DFT results

PBEsol+DMFT run on Mn4GaAl (Cmmm) finished: max. long-lived d moment (PM state) = 0.434 μB, maximum short-time (τ = 0) d-shell moment = 2.040 μB, quasiparticle mass enhancement 1/Z = 1.548
PBEsol+DMFT run on NiAs-type NbS (P63/mmc) finished: max. long-lived d moment (PM state) = 0.103 μB, maximum short-time (τ = 0) d-shell moment = 1.693 μB, quasiparticle mass enhancement 1/Z = 1.122
PBEsol+DMFT run on CaFeBiHfO6 (R3) (remark: not the ground state) finished: max. long-lived d moment (PM state) = 4.728 μB, maximum short-time (τ = 0) d-shell moment = 4.753 μB
PBEsol+DMFT run on Mn2FePb (P4/mmm) finished: max. long-lived d moment (PM state) = 3.025 μB, maximum short-time (τ = 0) d-shell moment = 3.306 μB
PBEsol+DMFT run on Mo2InGaO8 (Imm2) finished: max. long-lived d moment (PM state) = 1.375 μB, maximum short-time (τ = 0) d-shell moment = 1.963 μB
PBEsol+DMFT run on VSe2 (P63mc) finished: max. long-lived d moment (PM state) = 0.655 μB, maximum short-time (τ = 0) d-shell moment = 1.938 μB, quasiparticle mass enhancement 1/Z = 1.701
PBEsol+DMFT run on CoZn3 (I4/mmm), lattice fixed to that of CoPt3 finished: max. long-lived d moment (PM state) = 0.585 μB, maximum short-time (τ = 0) d-shell moment = 1.413 μB, quasiparticle mass enhancement 1/Z = 1.797
PBEsol+DMFT run on MnZn3Te4 (P-42m) finished: max. long-lived d moment (PM state) = 4.768 μB, maximum short-time (τ = 0) d-shell moment = 4.794 μB
PBEsol+DMFT run on CoS (F-43m) finished: max. long-lived d moment (PM state) = 0.430 μB, maximum short-time (τ = 0) d-shell moment = 1.551 μB, quasiparticle mass enhancement 1/Z = 1.584
PBEsol+DMFT run on B2 RuAl, sheared by +4.5% between the [001] and [110] axes finished: max. long-lived d moment (PM state) = 0.135 μB, maximum short-time (τ = 0) d-shell moment = 1.405 μB, quasiparticle mass enhancement 1/Z = 1.202
PBEsol+DMFT run on W2MoSnC4 (P3m1) finished: max. long-lived d moment (PM state) = 0.060 μB, maximum short-time (τ = 0) d-shell moment = 1.712 μB, quasiparticle mass enhancement 1/Z = 1.018
PBEsol+DMFT run on TiHfAu (P-3m1) finished: max. long-lived d moment (PM state) = 0.214 μB, maximum short-time (τ = 0) d-shell moment = 1.668 μB, quasiparticle mass enhancement 1/Z = 1.105
PBEsol+DMFT run on RhSn2 (Fm-3m) finished: max. long-lived d moment (PM state) = 0.000 μB, maximum short-time (τ = 0) d-shell moment = 1.108 μB, quasiparticle mass enhancement 1/Z = 1.031
PBEsol+DMFT run on Pd2PtSn (P4/mmm) finished: max. long-lived d moment (PM state) = 0.018 μB, maximum short-time (τ = 0) d-shell moment = 0.705 μB, quasiparticle mass enhancement 1/Z = 1.036
PBEsol+DMFT run on NbRh3Ga2 (P4/mmm) finished: max. long-lived d moment (PM state) = 0.096 μB, maximum short-time (τ = 0) d-shell moment = 1.720 μB, quasiparticle mass enhancement 1/Z = 1.119
PBEsol+DMFT run on FeIr7 (Fm-3m), under 10 GPa pressure (remark: not the ground state) finished: max. long-lived d moment (PM state) = 1.268 μB, maximum short-time (τ = 0) d-shell moment = 2.200 μB, quasiparticle mass enhancement 1/Z = 1.394